Simulation summary

| formula | space group | case | functional | remark | direct multiphonon capture cross-section at 300 K (hole capture at charge -1) [cm²] |
|---|---|---|---|---|---|
| monoclinic HfO2 | P21/c | Mg on Hf's site, net spin 0 μB at charge 0 and 1 μB at charge -1 | HISS + one-dimensional multiphonon theory with HSE06 coupling | one charge is never the lowest (negative U); the carrier changes its orbital on the way; one vibration describes it poorly; the host also self-traps holes; other routes probably dominate; such values missed their lab check badly, and real capture can be far faster | 2.2e-23 |